Calculated properties

Ca₂ZnGeSi₂ (space group Pmm2), Mg incorporated on the Zn sublattice (MgZn), 1/4 substitution by PBE -> density of states within about 0.4 eV of the Fermi level 0.344 states/eV per atom